Calculated properties

formula; symmetry; system; experiment; theory; remark; electron band mass [m_0]
tetragonal Al2As5Ga3; #119; -; -; TPSS; -; 0.07
orthorhombic Al3As4In2Sb; #44; keeping the Ga2Al3As4Sb lattice; -; TASK; -; 0.26
monoclinic C6H7NO3; #11; -; -; HISS; -; 2.57
monoclinic Al10AsIn2P7Sb4; #8; -; -; r2SCAN; -; 0.25
NaFeAlH6; P312; +1.5% biaxial strain in the (0001) plane, other dimensions held; -; PBEsol; -; 1.07
rhombohedral Mg2O6PY; #146; -; -; TASK; -; 1.28
monoclinic C10H10F6ClN2P; #12; applied [100]–[010] shear of +3%; -; rVV10; doubtful; 3.75
rock salt AlN; -; uniaxially strained by -3% along [110]; -; HSE12; -; 0.35
rhombohedral Ag6AsO8P; #146; under biaxial strain of -3% in the (10-10) plane; -; r2SCAN; doubtful: the cells may differ in a second way, such as a distortion that only some of them made, so their differences needn't come from the stated change; 0.42
monoclinic C3H4I2O2; #14; at p = 1.5 GPa; -; r2SCAN+D3(BJ)-ATM; -; 5.09
akimotoite (MgSiO3); R-3; -4.5% uniaxial strain along [1-100], other dimensions held; -; PBEsol; -; 0.41
triclinic C14H4O12; #2; -; -; r2SCAN+D3(BJ); doubtful; 4.70
triclinic As3B4GaPSb; #1; -; -; r2SCAN; doubtful; 0.30
rhombohedral B2GaO6Sc; #148; keeping the LuScB2O6 lattice; -; r2SCAN; -; 1.91
ZnPb2S2Se; C2; -; -; r2SCAN; -; 0.35
triclinic C8H6BrN3O2; #2; under biaxial strain of -2.4% in the (001) plane; -; r2SCAN+D3(BJ); doubtful; 3.66
rhombohedral MoO6W; #160; under biaxial strain of -0.5% in the (0001) plane; -; HSE06; -; 0.81
YCr2AlO6; R3; -; -; PBEsol; -; 2.25
orthorhombic Cd3PbSeTe3; #25; -; -; r2SCAN; -; 0.27
triclinic SSe; #1; under biaxial strain of +2% in the (001) plane; -; PBEsol+D3(BJ); -; 0.86
orthorhombic CdHgMgS4Zn; #25; -; -; PBEsol; -; 0.14
monoclinic AsAuCuK4P; #8; -; -; N12; -; 0.43
tetragonal Bi2MoO6; #121; -; -; PBEsol+SOC; -; 0.81
4H-CSi; -; -; electron mass 0.36 m_e (4H, conductivity); HSE06; -; 0.34